{"compound": "hexagonal NaBaPdH₃", "space_group": "P6₃/mmc", "method": "r²SCAN", "mean atomic volume [Å3/atom]": 16.1}
{"compound": "HfVAl", "space_group": "Imma", "method": "r²SCAN", "mean atomic volume [Å3/atom]": 17.4}
{"compound": "tetragonal Fr₂NaNiF₆", "space_group": "I4/mmm", "method": "r2SCAN+U", "mean atomic volume [Å3/atom]": 17.1}
{"compound": "ScNiCu2", "space_group": "I4/mmm", "method": "r²SCAN", "mean atomic volume [Å3/atom]": 13.2}